Calculated properties

Calculations on Ta5WC4 [P63/mmc] with DFT-r2SCAN yield a formation energy of -0.51 eV/atom. With r2SCAN+U+rVV10, we obtain for K₃Na₂Mn₅O₁₀ [C2/m] a formation energy of -1.99 eV/atom. Calculations on KNi₂S₂ [I4/mmm] with DFT-r2SCAN yield a formation energy of -0.74 eV/atom. Calculations on ordered GeTe₀.₇₅Se₀.₂₅ [R3m] with r2SCAN+rVV10 yield a formation energy of -0.07 eV/atom. Calculations on HgPt(CN)₂ [I4/mmm] with r2SCAN+rVV10 yield a formation energy of 0.47 eV/atom. Calculations on ZnC2O4Cl2 [P-1] with r2SCAN+D4 yield a formation energy of -1.32 eV/atom. Calculations on Cs2SrVI6 [P21/c] with DFT-PBE yield a formation energy of -1.26 eV/atom. With PBE+U, we obtain for Li₃Fe₂O₅ [C2/m] a formation energy of -1.86 eV/atom. Calculations on Mn₂Co₂IrSb [P3̄m1] with DFT-r2SCAN yield a formation energy of -0.22 eV/atom. With DFT-r2SCAN, we obtain for SnBi2 [R3m] a formation energy of 0.04 eV/atom. With r2SCAN+rVV10, we obtain for Mn₃VO₃F₃ [R3] a formation energy of -2.49 eV/atom. Calculations on MnFe₄Si₃ [Im3̄m] with DFT-PBE yield a formation energy of -0.44 eV/atom. With r2SCAN+rVV10, we obtain for CrAt3 [R-3] a formation energy of -0.41 eV/atom. With DFT-r2SCAN, we obtain for Pb2ZnTeO6 [C2/m] a formation energy of -1.30 eV/atom. With DFT-PBE, we obtain for Sc₂HfCuP₃ [P6̄m2] a formation energy of -1.20 eV/atom. Calculations on MnTiF₆ (manganese hexafluorotitanate) [R3̄] with DFT-PBE yield a formation energy of -3.04 eV/atom. Calculations on CsNaIn2Te4 [P4/nbm] with r2SCAN+rVV10 yield a formation energy of -0.80 eV/atom. Calculations on CeSi₂ (cerium disilicide) [I4₁/amd] with DFT-PBE yield a formation energy of -0.65 eV/atom. In the lab, it shows a formation enthalpy of -50 kcal/mol, or -0.723 eV/atom (298 K). With DFT-r2SCAN, we obtain for Rb₃ZnP₂H [Cm] a formation energy of -0.41 eV/atom. With DFT-HSE06, we obtain for ordered W₀.₅Mo₀.₅F₃ [P4/mmm] a formation energy of -2.34 eV/atom. Calculations on La₂Pt₃Si [P1̄] with DFT-r2SCAN yield a formation energy of -1.21 eV/atom. With DFT-r2SCAN, we obtain for Li₃Ni₂Ga₃ [Pn3̄m] a formation energy of -0.35 eV/atom. Calculations on ZrBe₂H₂ [P3̄m1] with DFT-PBE yield a formation energy of -0.29 eV/atom. With DFT-r2SCAN, we obtain for SrMg₂Al₂N₄ [Cm] a formation energy of -1.26 eV/atom. Calculations on CrTi2O5 [P2/m] with r2SCAN+U yield a formation energy of -2.92 eV/atom. With DFT-r2SCAN, we obtain for Y₂ScAl₃ [P6₃/mmc] (NSP calculation) a formation energy of -0.49 eV/atom. Calculations on Li2FeSiO4 [P4/nmm] with r2SCAN+U yield a formation energy of -2.35 eV/atom. Calculations on LiMnO₃ [C2/m] with r2SCAN+U yield a formation energy of -1.70 eV/atom. Calculations on NaVI₃ [R3̄] with DFT-r2SCAN yield a formation energy of -1.07 eV/atom. With DFT-r2SCAN, we obtain for Ba₂Mn₃CoAs₄ [P4₂/nnm] a formation energy of -0.85 eV/atom. With DFT-r2SCAN, we obtain for monoclinic sodium vanadyl phosphate a formation energy of -2.56 eV/atom. Calculations on Al₂SiS [I4̄2d] with DFT-r2SCAN yield a formation energy of -0.44 eV/atom.